[HSE] Ca5Ge3O11 in P-1, P_O (site 4 of 11), sublattice concentration 1/22: calculated widest DOS gap near the Fermi level EF = 1.994 eV, calculated gap between the highest occupied and lowest unoccupied levels = 1.843 eV, total magnetization of the cell = 1 μB, max. atomic spin moment ms = 0.415 μB
[TM] FeMnSn4 in I422: net magnetic moment μ = 0.59 μ_B/atom
[r²SCAN] HfNi4Si2 in P42/mnm, Ni_Si^×, 28-atom simulation cell: average outward breathing displacement of the defect's nearest neighbours = 0.033 Å, largest atomic shift in the host crystal = 0.146 Å
[HSEsol] InPt2Ti2 in P4/mbm, (100) facet, 11.0 Å thick film (remark: doubtful: it includes the strain energy of another functional's geometry): surface energy = 2.27 J/m²
[r²SCAN+rVV10] Ir3In7 in Im-3m, neutral Ir vacancy, 40-atom cell, Ir-rich (remark: doubtful): defect formation energy = 0.66 eV
[GGA-PBEsol] D022 Ni3Ta in I4/mmm, (100) facet, 3.6 Å thick film: work function Φ = 4.68 eV
[TASK] N3WY in Pmc21, (010) facet, 17.7 Å thick film: calculated lowest direct band-gap energy E_dir = 2.388 eV
[MACE-MPA-0 (machine-learned potential)] Co4Pt3 in I4/mmm: E_f = -0.05 eV atom⁻¹
[HSE] stannite Cu2GeHgS4, Au_Ge, sublattice concentration 1/4: calculated widest DOS gap near the Fermi level EF = 0.644 eV, calculated gap between the highest occupied and lowest unoccupied levels = 0.000 eV [measured: undoped Cu2GeHgS4 (high-temperature orthorhombic, Pmn21): band gap 1.6 eV]
[r²SCAN] Al4CoCu2 in Cm, (010) facet, 5.5 Å thick film: DOS within ~0.2 eV of EF = 0.383 states/eV per atom, near-EF spin polarization = -8.05 %, max. atomic spin moment ms = 1.636 μB
[HSE] CuLi2PS4 in Aem2: calculated bandgap = 3.28 eV
[r²SCAN+rVV10] FeLa2O6Sn in R-3 (remark: not the ground state): max. atomic spin moment ms = 3.550 μB
[GGA-PBEsol] MgCr5S8 in I-4m2, neutral Mg interstitial, 28-atom cell, from the pure elements: defect formation energy = -0.88 eV
[HSE] Pb3S2Se in Immm, (001) facet, 12.7 Å thick film: surface energy = 0.28 J/m²
[vdW-DF-cx] FeHf2PtSb2 in I-42d, (110) facet, 4.4 Å thick film: ionization potential = 3.80 eV
[HSE12s] SnV7 in I4/mmm, (100) facet, 10.6 Å thick film: DOS within ~0.2 eV of EF = 0.786 states/eV per atom
[HSE12] Ni2Se3 in R-3c: DOS within ~0.4 eV of EF = 0.392 states/eV per atom
[LDA] Al4As2BiGa8Sb9 in Cm, long dopant–dopant distance: calculated gap between the highest occupied and lowest unoccupied levels = 0.000 eV
[r²SCAN+D3(BJ)-ATM] AsBrS in P21/m, 2D slab, 3L: ionization potential = 6.38 eV
[GGA-PBEsol] InSnZr in Cmcm, V_In^×, 36-atom simulation cell: DOS within ~0.4 eV of EF = 0.499 states/eV per atom
[LDA] AsOsZr in P31m, Sb_As (next to 6 Os and 3 Zr), sublattice concentration 1/9 (remark: doubtful: it includes the strain energy of another functional's geometry): substitution energy = 1.12 eV
[r²SCAN] In2Pt9W in P4/mmm, Pt_In^×, 24-atom simulation cell: DOS within ~0.4 eV of EF = 0.643 states/eV per atom
[GGA-PBEsol] AsIn7N3P3 in Cm, Zn_In (site 3 of 7), sublattice concentration 1/14 (remark: doubtful: it relaxed to a cell whose proportions differ from the given one's by over 8%): DOS within ~0.4 eV of EF = 0.120 states/eV per atom
[HSE] NbSiV in Pnma, (001) facet, 15.7 Å thick film (remark: doubtful: it includes the strain energy of another functional's geometry): surface energy = 3.09 J/m²
[GGA-PBEsol] ordered In0.125Al0.875N in Cm, V_Al^× (site 4 of 5), 32-atom simulation cell, with respect to the elemental phases (remark: doubtful): defect formation energy = 9.39 eV
[optB86b-vdW] InSb5Te9 in P3m1, neutral Sb vacancy (site 4 of 5), 45-atom cell, from the pure elements (remark: doubtful: it includes the strain energy of another functional's geometry): defect formation energy = 1.72 eV
[LDA] Al4Pt2TiW in Pmm2, V_Al^× (site 2 of 4), 32-atom simulation cell: DOS within ~0.4 eV of EF = 0.629 states/eV per atom
[r²SCAN] OSU in P4/nmm, (100) facet, 5.6 Å thick film (remark: doubtful: the cell isn't fully relaxed): max. atomic spin moment ms = 1.878 μB
[r²SCAN+rVV10] CdHgNa4Se8Sn2 in P-42m (remark: doubtful: it includes the strain energy of another functional's geometry): mixing enthalpy with respect to I-42m Na2HgSnSe4 and I-42m Na2CdSnSe4 = 0.124 meV/atom
[HSE] AlV5 in Cmmm, (100) facet, 6.4 Å thick film: calculated bandgap = 0.00 eV
[MACE-MPA-0 (machine-learned potential)] SrSn2Te3 in Pmc21, (110) surface, 4.0 Å film: surface energy = 0.19 J/m²
[GAM] MoN in P3m1: DOS within ~0.4 eV of EF = 0.592 states/eV per atom